- NbOI2-structured monolayer NbOBr2, uniform polarization reversal at fixed lattice: GGA-PBEsol (remark: not checked against measurements) switching barrier 11.22 meV per 8-atom cell
- an NbOI2-type monolayer of NbOI2, uniform polarization reversal at fixed lattice: r2SCAN+rVV10 (remark: not checked against measurements) switching barrier 11.22 meV per 8-atom cell